According to harmonic transition-state theory on RPBE//rev-vdW-DF2, the loss of one O atom from adsorbed MoO₂Cl₂ to the Mo(110) surface, leaving MoOCl₂* and O*, at a NH precoverage of 7.1 per nm² (1.12 nm² cell) (remark: the layer has a lower arrangement that the search missed; the layer rearranges into a higher form than its reference, and a lower one may exist; the search may have missed a lower arrangement of the layer; may be too fast, as any rise to the separated fragments isn't counted) has a log10 of the unblocked reaction probability per gas-surface encounter at 300 °C (no blocking by the layer) of 0.0. At the harmonic transition-state theory on RPBE//rev-vdW-DF2 level, the decomposition of surface-bound HCHO to surface-bound HCO and H on Ir(111) with 13.6 coadsorbed F atoms per nm² (1.03 nm² cell) (remark: any barrier to entering the layer is left out) shows a log10 of the unblocked reaction probability per gas-surface encounter at 300 °C (no blocking by the layer) of -4.5. According to harmonic transition-state theory on RPBE//rev-vdW-DF2, the reaction Rh(C2H4)2(Cp)* → Rh(cyclo[CCHCHCHCH])(C2H4)2* + H* on Rh(111) precovered with 1.3 (Cp) per nm² (1.57 nm² cell) (remark: any barrier to entering the layer is left out; may be too fast, as any rise to the separated fragments isn't counted) has a log10 of the unblocked reaction probability per gas-surface encounter at 300 °C (no blocking by the layer) of -13.6. At the harmonic transition-state theory on RPBE//rev-vdW-DF2 level, the formation of SiBr₂I* and an adsorbed bromine atom from SiBr₃I* on silicon-terminated C49-type TiSi₂(021) (Miller indices for a < c < b) shows a log10 of the reaction probability per gas-surface collision at 300 °C of -10.2. At the harmonic transition-state theory on optB88-vdW//rev-vdW-DF2 level, the reaction Ru(C6H6)(chd)* → Ru(cyclo[CCHCHCHCHCH])(chd)* + H* on Ru(0001) precovered with 7.5 O per nm² (1.59 nm² cell, chd: 1,3-cyclohexadiene) (remark: the same calculation in rev-vdW-DF2 missed its lab check on clean surfaces' barriers; the barrier may be too high, as the path starts above the reactants' lowest state; any barrier to entering the layer is left out; may be too fast, as any rise to the separated fragments isn't counted) shows a log10 of the unblocked reaction probability per gas-surface encounter at 300 °C (no blocking by the layer) of -0.1. According to harmonic transition-state theory on optB88-vdW//rev-vdW-DF2, the reaction Cu(hfac)(vtms)* → Cu(CF3C(O)CC(CF3)O)(vtms)* + H* on Al-terminated θ-CuAl2(001) precovered with 5.5 CH3 per nm² (1.83 nm² cell, hfac: hexafluoroacetylacetonate, vtms: vinyltrimethylsilane, SiC5H12) (remark: the same calculation in rev-vdW-DF2 missed its lab check on clean surfaces' barriers; the surface itself rearranges; the layer rearranges into a higher form than its reference, and a lower one may exist; may be too fast, as any rise to the separated fragments isn't counted) has a log10 of the unblocked reaction probability per gas-surface encounter at 300 °C (no blocking by the layer) of -2.4.